Q: What does MGGAC give for Sn$_{2}$In$_{3}$RhLa$_{3}$ in No. 189?
A: The electronic DOS in a window of about ±0.2 eV centered on the Fermi energy is 0.344 states/eV per atom.

Task: estimate the HSE06 result for RuMnNbTi in No. 216.
Answer: electronic DOS in a window of about ±0.2 eV centered on the Fermi energy 0.231 states/eV per atom and ⟨v$_{F}$⟩ 5.497 10⁵ m/s

Task: estimate the HSE06 result for a thin film exposing the (11$\bar{2}$0) face of Zr$_{4}$CSb$_{2}$As (thickness of about 7 Å, with substitution of the outermost Sb by P).
Answer: electronic DOS in a window of about ±0.2 eV centered on the Fermi energy 0.520 states/eV per atom

Task: estimate the r2SCAN+SOC result for the (100) surface of Rh2In2Sn in P4/mbm (3.5 Å film).
Answer: electronic DOS in a window of about ±0.2 eV centered on the Fermi energy 0.714 states/eV per atom

Task: estimate the HSE06 result for a (0 0 1)-oriented NiCoSi surface in No. 62 (10.5 Å thin film).
Answer: electronic DOS in a window of about ±0.2 eV centered on the Fermi energy 0.436 states/eV per atom

Q: What does rMS-RPBEl give for the (11-20) surface of TiPdGe in P-6m2 (4.3 Å film)?
A: The electronic DOS in a window of about ±0.2 eV centered on the Fermi energy is 0.966 states/eV per atom.

Task: estimate the LDA result for the (100) surface of MnAu3 in I4/mmm (8.0 Å film) (remark: doubtful).
Answer: electronic DOS in a window of about ±0.2 eV centered on the Fermi energy 0.561 states/eV per atom

Q: What does HSEsol give for a (1 0 0)-oriented Sn$_{2}$BaGe$_{2}$ surface in No. 139 (9.8 Å thin film) (remark: doubtful)?
A: The electronic DOS in a window of about ±0.2 eV centered on the Fermi energy is 0.383 states/eV per atom.

Task: estimate the r2SCAN+rVV10 result for La3Ni4Si2 in C2/m.
Answer: electronic DOS in a window of about ±0.2 eV centered on the Fermi energy 0.744 states/eV per atom

Task: estimate the r2SCAN+SOC result for a (10$\bar{1}$1)-oriented Au$_{2}$Ti$_{2}$C surface in No. 166 (10.5 Å thin film).
Answer: electronic DOS in a window of about ±0.2 eV centered on the Fermi energy 0.524 states/eV per atom

Task: estimate the LDA result for a (1 0 0)-oriented In$_{5}$Ni$_{2}$Zr surface in No. 139 (8.6 Å thin film).
Answer: electronic DOS in a window of about ±0.2 eV centered on the Fermi energy 0.652 states/eV per atom

Task: estimate the HSEsol result for a (1 1 1)-oriented Ni$_{2}$As surface in No. 225 (6.2 Å thin film).
Answer: electronic DOS in a window of about ±0.2 eV centered on the Fermi energy 0.433 states/eV per atom

Q: What does HSE06 give for Sn$_{4}$AuPt$_{2}$ in No. 166?
A: The electronic DOS in a window of about ±0.2 eV centered on the Fermi energy is 0.272 states/eV per atom.

Q: What does HSE06 give for a (0 1 0)-oriented AgAu$_{5}$Sc$_{6}$ surface in No. 65 (21.5 Å thin film)?
A: The electronic DOS in a window of about ±0.2 eV centered on the Fermi energy is 0.558 states/eV per atom.

Q: What does r2SCAN+rVV10 give for InCuPd$_{4}$ in No. 12?
A: The electronic DOS in a window of about ±0.2 eV centered on the Fermi energy is 0.381 states/eV per atom.

Q: What does GGA-PBEsol give for a (1 0 0)-oriented NiNa$_{2}$RbO$_{2}$ surface in No. 139 (6.9 Å thin film)?
A: The electronic DOS in a window of about ±0.2 eV centered on the Fermi energy is 0.758 states/eV per atom, the spin polarization P close to the Fermi level is -98.17 % and the largest local spin magnetic moment μ$_{spin}$ is 0.825 μB.

Task: estimate the GGA-PBEsol result for the (100) surface of CdSn4Te5 in I4/m (14.8 Å film).
Answer: electronic DOS in a window of about ±0.2 eV centered on the Fermi energy 0.110 states/eV per atom

Task: estimate the optB88-vdW result for the (110) surface of Ag4TeSe5 in I4/m (12.3 Å film).
Answer: electronic DOS in a window of about ±0.2 eV centered on the Fermi energy 0.511 states/eV per atom

Q: What does r²SCAN give for Si$_{2}$CGe in No. 42?
A: The electronic DOS in a window of about ±0.2 eV centered on the Fermi energy is 0.037 states/eV per atom.

Task: estimate the HSE06 result for Pt$_{3}$Rh in No. 166.
Answer: electronic DOS in a window of about ±0.2 eV centered on the Fermi energy 1.344 states/eV per atom and ⟨v$_{F}$⟩ 4.408 10⁵ m/s

Task: estimate the GGA-PBEsol result for a (1 0 0)-oriented InBaP surface in No. 62 (15.2 Å thin film).
Answer: electronic DOS in a window of about ±0.2 eV centered on the Fermi energy 0.433 states/eV per atom

Q: What does r2SCAN+rVV10 give for a (1 0 0)-oriented AuNb$_{2}$ surface in No. 129 (8.4 Å thin film)?
A: The electronic DOS in a window of about ±0.2 eV centered on the Fermi energy is 0.696 states/eV per atom.

Task: estimate the GGA-PBEsol result for a (10$\bar{1}$0)-oriented Ag$_{2}$RhMg$_{3}$ surface in No. 164 (3.9 Å thin film).
Answer: electronic DOS in a window of about ±0.2 eV centered on the Fermi energy 0.326 states/eV per atom

Q: What does HSE06 give for a (1 1 0)-oriented BiSn$_{4}$Te$_{5}$ surface in No. 87 (21.1 Å thin film) (remark: doubtful)?
A: The electronic DOS in a window of about ±0.2 eV centered on the Fermi energy is 0.368 states/eV per atom.